Calculated properties

| compound | system | theory | z_max − z_min of the atomic positions [Å] | average nearest-neighbor outward relaxation at the defect site [Å] | maximum host-atom displacement [Å] |
|---|---|---|---|---|---|
| Ni2S3Se | neutral S monovacancy (VS) in a sheet, 36-site supercell | HSE06 hybrid DFT | 2.742 | 0.049 | 0.091 |